Calculated properties

Formula & Space group & Method & Least direct gap by evGW0 [eV] & measured \\
\hline
Hf2N2S & No. 71 & evGW0 from r2SCAN & 3.46 & - \\
gamma-indium monoselenide & No. 160 & evGW0 from r2SCAN & 1.52 & smallest direct gap 1.35 eV (rhombohedral) \\